crystal	symmetry	case	functional	remark	result
gaseous SiH(OEt)	-	name: ethoxohydridosilicon	ωB97M-V//ωB97X-D3(BJ)	-	silicon 3p content of the orbital vacated by vertical electron removal 48 %; silicon 3s content of the orbital vacated by vertical electron removal 25 %; hydrogen 1s content of the orbital vacated by vertical electron removal 19 %; hole-orbital RMS radius (vertical ionisation) 1.6 Å
amorphous indium-zinc oxide (1:2 In:Zn)	-	In atom (neighbours O at 2.06, 2.08, 2.17, 2.20 and 2.22 Å; nearest metal Zn at 2.91 Å; 3.12 Å from the defect) at interstitial H (charge 0; as H on metal; nearest metals Zn at 1.8 Å, Zn at 1.8 Å, In at 3.0 Å, In at 3.1 Å and Zn at 3.2 Å)	LAK on r²SCAN geometries	a learned potential made the glass; the structure isn't a minimum in HSE06; the isotropic part lacks core polarization; this form is never the stable one in HSE06	isotropic hyperfine constant A_iso of ¹¹⁵In -21.7 MHz; weakest principal hyperfine coupling to the indium-115 nucleus -21.2 MHz; ¹¹⁵In A-tensor principal value (middle by absolute value) -21.6 MHz; ¹¹⁵In A-tensor principal value (largest by absolute value) -22.4 MHz
amorphous SiO₂ surface with an OH density of 4.1 nm⁻²	-	reaction O-H* + Si(OH)(OtBu)3 → O-Si(OH)(OtBu)2* + tBuOH (Si(OH)(OtBu)3 = tris(tert-butoxy)(hydroxy)silane), 1.45 nm² cell	r²SCAN+rVV10	one patch of a glass that a learned potential made; the slab has a lower form	dTS(H–O) of the bond formed in the reaction 1.02 Å; dTS(Si–O) of the bond formed in the reaction 2.08 Å; dTS(O–H) of the bond cleaved in the reaction 1.52 Å; dTS(Si–O) of the bond cleaved in the reaction 1.79 Å; lower limit on the imaginary-mode wavenumber at the TS 168 cm^-1
one palladium atom incorporated on the titanium sublattice of C54-type TiSi₂ at 1.0 Å below the silicon-terminated (111) face	-	axes a < b < c	rev-vdW-DF2	this method missed its lab check on pure metals; the clean surface is partly reconstructed	formation energy of substitutional Pd on the Ti site (referenced to the elemental solids) 0.57 eV; segregation energy E_seg with respect to the same type of site at a depth of 4.7 Å (negative if this site is favoured) -1.06 eV
amorphous HfO₂ surface with an OH density of 6.7 nm⁻²	-	HfCl4 adsorbed on a full inhibitor layer of trimethoxy(propyl)silane (bound by Si(nPr)(OMe)3 + H* → SiC5H13O2* + CH4O; 2.5 per nm²), less one molecule per cell,, 1.19 nm² cell, gas at 10 Pa	transition-state theory on optB88-vdW//r²SCAN+rVV10	not checked against measurements; one patch of a glass that a learned potential made; with estimated vibrations	log10 of the equilibrium fractional coverage of the molecular (non-dissociated) precursor state at 250 °C, ignoring its reactions 0.0
uncovered (110) face of molybdenum	-	surface Mo atom (bonded to 10 Mo, and to C and Mo of the adsorbate; level with the adsorbate-free surface's top heavy atom) beside the adsorbed product of the step Mo(CO)6 → Mo(CO)5* + CO*, coverage 0.89 per nm²	PBEsol ΔSCF on r²SCAN+rVV10 geometries	its lab check passed, but had no case like this; the product may have lower forms	Mo 3d5/2 core-electron binding energy (CEBE) from EF on a scale anchored to one measured line 227.68 eV; XPS chemical shift of Mo 3d5/2 from the substrate component -0.22 eV
Si-terminated TaSi₂(10-12) with an adlayer of CN	-	1.53 nm² cell	rev-vdW-DF2	not checked against measurements; the surface itself rearranges; may be far too high, as forms that rebuild the surface were set aside	average formation energy ΔE_form per adsorbed species at 11.8 adsorbates/nm², with gaseous CH₄, NH₃ and H₂ as references 2.52 eV
interstitial Ir atom in amorphous hydrogenated silicon carbonitride, a-SiCN:H, containing 39 at.% H	-	charge +3, Fermi level at mid-gap, mean over cells' lowest sites	r2SCAN	not checked against measurements; the glass is a bond-switching model; the glass settled further in some cells	solution energy with respect to elemental bulk Ir 7.24 eV; insertion energy relative to an isolated Ir atom 0.13 eV
α-PbO₂-type TiO₂ with 2 Er substituted for Ti and 1 O vacancy per 8 formula units	-	lowest arrangement found, stress-free	r²SCAN+rVV10	this method missed its lab check; the α-PbO2-type cell is probably only metastable; the α-PbO2-type cell is partly reconstructed; these methods wrongly put other TiO2 phases below rutile; the α-PbO2-type cell's phonons weren't tested	ΔE_tot w.r.t. the rutile-type phase -105.0 meV per formula unit
H⁺ fragment ion production via e⁻ + InHBr → InBr + H⁺ + 2e⁻ in the gas phase	-	-	PBE0-D3(BJ)//ωB97X-D3(BJ)	not checked against measurements	thermochemical onset at 0 K 14.45 eV
Si (elemental silicon)	-	iron–tin complex (Feᵢ–Sn_Si), charge +1, spin 3/2, about C2v symmetry, nucleus: Si with 4 Si at 2.35 to 2.36 Å, 4.77 Å from the atom with the most spin, mean of 2 alike	HSE06	the isotropic part lacks core polarization	²⁹Si A-tensor principal component of least magnitude 2.54 MHz; intermediate-magnitude principal value of the ²⁹Si hyperfine tensor 2.72 MHz; ²⁹Si principal hyperfine coupling constant of largest magnitude 2.79 MHz
O-covered Ir(111) (0.25 ML, fcc sites, 2×2)	-	C atom (in C4H10AlO; bonded to 3 H and C; C-C 1.51 Å) of reacted AlMe2(OiPr) (split into C4H10AlO (on Ir and O) and CH3 (on O)), coverage 0.98 per nm²	RPBE ΔSCF on r²SCAN+rVV10 geometries	not checked against measurements; other products may be lower	core-level C 1s binding-energy shift (relative to C bonded to 3 H and C in gaseous AlMe2(OiPr), after adding the adsorbate-free surface's work function) -0.80 eV
adsorbed Ta(NH)F₃ species on the N-terminated (10-11) facet of ε-phase TaN	-	-	r²SCAN+rVV10//rev-vdW-DF2	the same calculation in rev-vdW-DF2 missed its lab check	formation energy referenced to solid Ta and gas-phase HF, NH₃ and H₂ -7.92 eV
vanadium on W's site beside C on S's site in free-standing monolayer 2H-WS2	-	-	HSE06	such sites, shapes and spins missed their lab check	V–C bond length to the nearest neighbor (q = 0) 2.00 Å; Bader charge of the V atom in charge state 0 1.48 e; C–V bond length to the nearest neighbor (q = 0) 2.00 Å; Bader charge of the C atom in charge state 0 -0.97 e; spin magnetic moment per supercell, charge state -1 0.0 Bohr magnetons; V–C bond length to the nearest neighbor (q = -1) 1.93 Å
gas-phase dissociative electron attachment e⁻ + RhMe → Rh⁻ + CH3	-	-	ωB97M-V//ωB97X-D3(BJ)	not checked against measurements; a ground state's spin is unsure; an atom's spin-orbit lowering may be too small	thermochemical onset at 0 K 1.44 eV
aniline/Rh(111) (clean surface)	-	coverage 1.01 per nm², intact	r²SCAN+rVV10	-	q_ads (Bader, net) -0.12 e; adsorbate-induced work function change -1.53 eV
gaseous SnH3Me⁻	-	doublet, anion of: trihydrido(methyl)tin	ωB97X-D3(BJ)	the ion is at best metastable	Hirshfeld partial charge on tin -0.11 e; minimum Hirshfeld atomic charge among terminal H atoms on the central Sn -0.21 e; highest Hirshfeld charge on a terminal H atom bonded to the central Sn -0.17 e; net Hirshfeld charge on the Me ligand -0.30 e; Hirshfeld spin density on Sn 0.55; lowest integrated spin density of one terminal H on the central Sn (Hirshfeld partitioning) 0.01
free-standing (112)-oriented anatase TiO₂ film (I41/amd, 2 cation layers thick)	-	bare	r²SCAN on r²SCAN+rVV10 geometries	not checked against measurements; the film left that phase as it relaxed, and what it became depends on the search	surface excess energy per unit area relative to the parent crystal, averaged over both sides 0.730 J/m²; magnitude of the vacuum potential step across the slab 0.00 eV
cubic Y2O3	Ia-3	interstitial As	r²SCAN with HSE06 band edges	a lower state may be missing; such peaks were too low in GaN	PL peak position for radiative hole capture by the -1 charge state 1.61 eV
aqueous-phase scission of the silicon–oxygen bond in Si(OSiH₃)F₂-OSiH₃ (a molecular model for SiO₂) by the HF₂⁻ ion	-	3 further explicit waters, etchant at 1 mol/L, associative path	LC-ωPBE-D3(BJ)/SMD//B3LYP-D4	this method missed its lab check	Gibbs energy of activation at 25 °C taken as the largest increase from the reactants or any preceding minimum 33.8 kJ mol⁻¹; lg(k/s⁻¹) per bond from Eyring theory at 25 °C and c(etchant) = 1 mol/L 6.9
amorphous In-Ga-Zn-O (In:Ga:Zn = 3:1:2)	-	metal with a share of the trapped electrons at an O vacancy holding one H (charge -1; with two electrons trapped on metals)	r2SCAN	such values missed their lab check, which had only other elements; a learned potential made the glass; most sites may ionize in a larger cell; some sites include a lasting rearrangement of the glass; most sites are probably less stable than at charge +1	average absolute ¹¹⁵In quadrupole coupling constant C_Q for the 4 sites where In is bonded to 5 O 227 MHz
polar orthorhombic (Pca2_1) Hf₀.₅Zr₀.₅O₂, Sn on 6.25% of cation sites, uncompensated O vacancies on 3.12% of O sites	-	stress-free, one quasi-random Hf15Zr15Sn2O62 cell, uniform polarization reversal with the polar and spacer layers swapping roles	LDA	the same calculation in r2SCAN+rVV10 missed its lab check; real films switch at far lower fields	intrinsic switching field from the maximum slope of the energy path, forward 11.3 MV/cm; intrinsic switching field from the maximum slope of the energy path, backward 6.0 MV/cm
α-Si3N4	P31c	Ir on Si's site, on the 6c site with 4 N neighbours at a mean 1.74 Å	r²SCAN with HSE06 band edges	spin-orbit coupling matters here, and is left out; less sure for a partly filled d or f shell; an unsure finite-size correction; a charge may not be stable; the host's gap may be too narrow	triple acceptor level (2-/3-) above Ev 4.50 eV; triple acceptor level (2-/3-) below Ec 1.63 eV
bare W(110)	-	benzoic acid adsorbed, 1.13 nm² cell	r²SCAN+rVV10	-	closest O···W contact, O of the molecule to W of the surface 2.05 Å; closest C···W contact, C of the molecule to W of the surface 2.19 Å; maximum relative elongation of the molecule's O–C bonds on adsorption 10 %; adsorbate net charge from Bader analysis -1.86 e